hydroxylated monoclinic ZrO2(-111), with 4.5 bridging OH per nm², MoO2Cl2 adsorbed on a full inhibitor layer of ethanol (bound by EtOH + OH* → C2H5O* + H2O; 4.5 per nm²), 1.33 nm² cell
functional: transition-state theory on optB88-vdW//r2SCAN+rVV10
remark: not checked against measurements; with estimated vibrations
Arrhenius parameter Ea of molecular desorption at 400 °C: 1.61 eV
log10 of the rate constant for non-dissociative desorption in s⁻¹ at 250 °C: 3.1
log10 of the rate constant for non-dissociative desorption in s⁻¹ at 400 °C: 6.6
log10 of the rate constant for non-dissociative desorption in s⁻¹ at 550 °C: 8.8

clean Si(111)-2×2 with adatoms, band of the wag of SiH2 bonded to two Si (one mode per cell) at the reacting site after the step Si2H6(g) → Si2H5* + H* (at an adatom and the nearest rest atom (bare Si and bare Si)), 1.5 nm² cell
functional: rev-vdW-DF2
remark: not checked against measurements; the product may have lower forms
surface-normal component of the infrared intensity per cell: 34 km/mol

Al(N(CH3)2)(CH3) adsorbed on Mo(110)
functional: r2SCAN+rVV10//rev-vdW-DF2
remark: the same calculation in rev-vdW-DF2 missed its lab check
formation energy referenced to solid Al and gas-phase CH4, NH3 and H2: 0.25 eV

bare TiN(100), reaction [C4H9S]* + Mo(C6H6)2 → [C4H9S]Mo(C6H6)* + C6H6 at a full inhibitor layer of butanethiol (bound by BuSH → C4H9S* + ½ H2; 5.6 per nm²), less one molecule per cell,, 1.78 nm² cell
functional: optB88-vdW//r2SCAN+rVV10
remark: not checked against measurements; a structure isn't fully relaxed; other bonds change too; the reference layer relaxed to a lower form
overall energy change of reaction from isolated reactants to isolated products: -0.34 eV

gas-phase dissociative ionization e⁻ + ZnCl2(PMe3) → ZnCl2 + PMe3⁺ + 2 e⁻
functional: r2SCAN-D4//ωB97X-D3(BJ)
remark: not checked against measurements
thermodynamic threshold energy at 0 K: 8.65 eV

isolated Cu adatom at an Zn-alloyed close-packed step edge on Cu(100) (Zn in alternate edge sites)
functional: transition-state theory on r2SCAN+rVV10
remark: this method missed its lab check on barriers; the added element's arrangement is assumed
step-edge diffusion hop rate per path along the lower side of the step at 25 °C: 580000 s⁻¹
step-edge diffusion hop rate per path along the lower side of the step at 100 °C: 1.4e+07 s⁻¹
step-edge diffusion hop rate per path along the lower side of the step at 250 °C: 4.9e+08 s⁻¹
step-edge diffusion hop rate per path along the lower side of the step at 400 °C: 3.6e+09 s⁻¹

Ag4Lu (space group I4/m), r2SCAN-optimized geometry
functional: PBEsol + Boltzmann transport with a constant mean free path
remark: not checked against measurements
Δρ⊥/ρ0 (orbital, averaged over three axes, Bλ = 100 T·nm): 1.2 %
Δρ⊥/ρ0 (orbital, averaged over three axes, Bλ = 1000 T·nm): 33 %
orbital contribution to the longitudinal magnetoresistance at Bλ = 100 T nm, averaged over x, y and z: 0.80 %
orbital contribution to the longitudinal magnetoresistance at Bλ = 1000 T nm, averaged over x, y and z: 19 %

the reaction C2H5* → C2H4* + H* on Al/Ir-terminated IrAl(110)
functional: harmonic transition-state theory on rev-vdW-DF2
remark: this method missed its lab check on barriers
log10 of the rate constant of the forward reaction in s⁻¹ at 200 °C: 7.5
log10 of the rate constant of the forward reaction in s⁻¹ at 300 °C: 8.3
log10 of the rate constant of the forward reaction in s⁻¹ at 400 °C: 8.9
log10 of the backward rate constant in site⁻¹ s⁻¹ at 300 °C and unit coverages: 2.0

extra La atom in organosilicate glass (SiCOH) with one methyl group to three Si, averaged over the lowest-energy site in each cell
functional: DFT (r2SCAN)
remark: not checked against measurements; the glass is a bond-switching model
(2+/1+) level relative to the valence band maximum: 1.87 eV
(1+/0) level relative to the valence band maximum: 4.98 eV

wurtzite Al0.67Sc0.33N with B on 8.33% of the cation sites, (0001) film at -1% biaxial strain, one quasi-random Al28Sc16B4N48 cell, single domain
functional: DFT (r2SCAN)
remark: the same calculation in r2SCAN+rVV10 missed its lab check
effective d33 of a film clamped by its substrate, along the film normal: 8.32 pm/V

the aqueous cleavage of the Si-O bond of Si(CH3)(OH)2-OSiH3 (a cluster model of a low-k organosilicate) by acid hydrolysis with H3O⁺, 3 further explicit waters, etchant at 1 mol/L, associative path
functional: LC-ωPBE-D3(BJ)/SMD//B3LYP-D4
remark: this method missed its lab check; probably too high, as the hydronium must stay beside the bond
Δ‡G at 25 °C (greatest increase from the reactants or any preceding local minimum): 88.7 kJ mol⁻¹
log₁₀(k_TST/s⁻¹) per bond (25 °C, [etchant] = 1 M): -2.7

gaseous HfCl3(OiPr)⁻, doublet, anion of: trichloro(isopropoxo)hafnium
functional: ωB97X-D3(BJ)
most positive spin population of an individual chlorine atom from Hirshfeld analysis: 0.04
Hirshfeld spin population (Nα − Nβ) of the iPrO moiety: 0.04

polar orthorhombic (Pca2_1) ZrO2, Y on 6.25% of cation sites, compensating O vacancies on 1.56% of O sites, uncompensated O vacancies on 3.12% of O sites, σ = 0, single SQS configuration, Zr30Y2O61
functional: hybrid DFT (HSE06)
remark: not checked against measurements
lattice parameter a: 5.265 Å
unit-cell edge b: 5.068 Å
c: 5.100 Å

hydroxylated α-Al2O3(0001) surface with 15.3 bridging OH groups per nm², Ti atom (bonded to 4 O, and to O of the surface) of intact adsorbed Ti(OiPr)4, 0.73 nm⁻² coverage
functional: PBEsol ΔSCF on r2SCAN+rVV10 geometries
remark: not checked against measurements; less sure, as electrons probably drifted into a level that the hole pulls down; less sure for a transition metal in a compound
core-level Ti 2p3/2 binding-energy shift (relative to Ti bonded to 4 O in gaseous Ti(OiPr)4): -0.33 eV

SiMe3(NHSiMe3) adsorbed on a free monolayer of MoS2, with one top S in 16 missing, non-dissociative adsorption, θ = 0.72 nm⁻²
functional: HSE06-D3//r2SCAN+rVV10
remark: not checked against measurements
ΔE_ads (negative means binding): -0.95 eV

fluorinated rutile GeO2(110) surface (5.6 terminal F/nm², 5.6 bridging F/nm²), surface F atom (bonded to Ge; level with the surface's top heavy atom; one of 6 alike)
functional: PBEsol ΔSCF on r2SCAN+rVV10 geometries
remark: its lab check passed, but had no case like this
fluorine 1s ionisation energy referred to the vacuum level and calibrated against one measured line: 691.44 eV